DFT (r2SCAN) predicts that a neutral Pd vacancy in Hf2Pd [Fd-3m] (24-atom cell) has a DOS within ~0.4 eV of EF of 0.995 states/eV per atom.
hybrid DFT (HSE06) predicts that neutral Auᵢ in ordered Ba₀.₅Ca₀.₅Au₅ [#47] (periodic cell with 24 atoms) has a DOS within ~0.4 eV of EF of 0.288 states/eV per atom.